Compound, Case, Theory, Remark, Result
"hydroxylated α-cristobalite SiO2(101) (4.9 OH/nm², single silanols)", "etch step (*O)SnF3 + HF(g) → *OH + SnF4(g) (HF breaking the last Sn-O back bond; once the site has reacted with 2 HF; Sn in place of the reacting Si atom; the site also has a dative bond to *OH), in-plane cell area of 1.63 nm²", HSE06-D3(BJ)//r2SCAN+rVV10 with a ωB97M-V cluster correction, not checked against measurements, adsorption energy ΔE_ads of the unreacted species (more negative = more strongly bound) -0.60 eV; energy of reaction for infinitely separated reactants and products 1.16 eV; energy of the adsorbed products relative to the separated reactants -0.02 eV; desorption energy of the gas-phase product 1.18 eV
Cl-terminated Ge(001)-(2×1) except at the reaction site, "reaction SnH4(g) → SnH3* + H* (dissociative adsorption) at the two atoms of one dimer (bare Ge and bare Ge), surface supercell of 2.56 nm²", rev-vdW-DF2//r2SCAN+rVV10, not checked against measurements, E_ads of the unreacted molecule (negative = bound) -0.79 eV; reaction energy from separated reactants to product -1.70 eV
Si(111) terminated with one F per outermost Si atom, "etch step (*Si)SiF3 + Br(g) → *Si• + SiBrF3(g) (Br• breaking the last Si-Si back bond; once the site has reacted with 2 F2), cell area 1.15 nm²", rev-vdW-DF2//r2SCAN+rVV10, not checked against measurements; an adsorbed atom starts beneath the surface; without the halogen atom's spin-orbit coupling, "adsorption energy E_ads prior to reaction, with negative values for exothermic adsorption -0.14 eV; reaction energy at infinite separation of both reactants and products -2.15 eV; reaction energy before product desorption, relative to the separated reactants -2.47 eV"
hydroxylated α-phase Al2O3(0001) at 15.3 bridging OH per nm², "reaction O-H* + PCl3 → O-PCl2* + HCl (first ligand exchange), simulation cell of area 1.37 nm²", rev-vdW-DF2//r2SCAN+rVV10, not checked against measurements, "binding energy of the reactant to the surface (negative if bound) -0.57 eV; energy of reaction ΔEr (reactants and products both separated) -0.43 eV; E_rxn at the preferred site among those considered (non-interacting reactants to non-interacting products) -0.55 eV; ΔE (separated reactants → adsorbed products, before desorption) -1.03 eV; gaseous product desorption energy 0.60 eV"
Si0.5Ge0.5(100)(2×1) with one H per dimer atom, "etch step H2O2(g) → H2O (near the surface, with no covalent bond to it) + O (on the site's own Ge and its neighbour Si), with the surface's Ge-Si (the named bond) parted (the first reaction of H2O2 near the Ge-Si dimer bond of (*Si)2(*SiH)GeH), near the site: one Si atom starts bonded to H at 1.49, Ge at 2.38, Ge at 2.39, Ge at 2.44 Å, 1.22 nm² cell", HSE06-D3(BJ)//r2SCAN+rVV10, not checked against measurements; one random arrangement of the alloy, "adsorption energy E_ads prior to reaction, with negative values for exothermic adsorption -0.22 eV; reaction energy relative to the separated reactants -4.58 eV"
hydroxylated m-HfO2(-111) with 2.3 terminal and 2.3 bridging OH per nm², "reaction O-H* + GaCl3 → O-GaCl2* + HCl (first ligand exchange), simulation cell of area 1.31 nm²", RPBE//r2SCAN+rVV10, not checked against measurements, "binding energy of the reactant to the surface (negative if bound) -1.09 eV; energy of reaction ΔEr (reactants and products both separated) -0.39 eV; ΔE (separated reactants → adsorbed products, before desorption) -0.26 eV; gaseous product desorption energy -0.13 eV"
β-Si3N4(0001) slab with 6.0 NH2 and 6.0 NH surface sites per nm², "reaction N-SiH(NMe2)2* + N → N-Si(NMe2)2* + NH (hydrogen abstraction by a radical; following N-H* + SiH(NMe2)3 → N-SiH(NMe2)2* + HNMe2; the grafted Si is bonded to one NH of the surface), simulation cell of area 1.50 nm²", r2SCAN+rVV10, not checked against measurements; no other adsorption site was searched, binding energy of the reactant to the surface (negative if bound) -0.13 eV